Simulation summary

ordered GaP₀.₈Sb₀.₂ [Cm]
functional: HSEsol
volume: 21.3 Å3/atom

Co₄LuY₃ [Cm]
functional: SevenNet-l3i5 (machine-learned potential)
isotropic shear modulus μ (Hill approximation): 13.67 GPa
VRH Young's modulus: 38.31 GPa
highest Γ-point phonon frequency of the simulation cell: 199.1 cm⁻¹
mixing energy relative to YCo and LuCo in the Cmcm structure: 3.272 meV per atom
Poisson's ratio νH in the Hill approximation: 0.401
speed of sound (longitudinal, polycrystalline): 3.406 km/s

LiRu₃Si₂ [P4/mmm]
functional: PET-MAD-S 1.6 (machine-learned potential)
isotropic shear modulus μ (Hill approximation): 94.14 GPa
VRH Young's modulus: 235.7 GPa
C11: 348.8 GPa
C12: 136.6 GPa
C13: 76.91 GPa
C33: 211.2 GPa

HfAgSn [P63mc]
functional: MACE-MPA-0 (machine-learned potential)
compression modulus: 97 GPa

Ag2Pd3Sn2 [R3m], on the lattice of Mg2Pd3Sn2
functional: GGA-PBEsol
density of states N(E) averaged over approximately EF ± 0.2 eV: 0.315 states/eV per atom

BaIn2AgZn [I4mm]
functional: optPBE-vdW
volume: 27.2 Å3/atom

ordered Cd₀.₆Zn₀.₄Te [I4̄m2]
functional: GGA-PBEsol
compression modulus: 44 GPa

ordered Cd₀.₅Zn₀.₅Te [Pmc2₁], applied [100]–[001] shear of +4.5%
functional: GGA-PBEsol
remark: without LO-TO splitting
highest-frequency Γ mode without LO–TO splitting: 180 cm⁻¹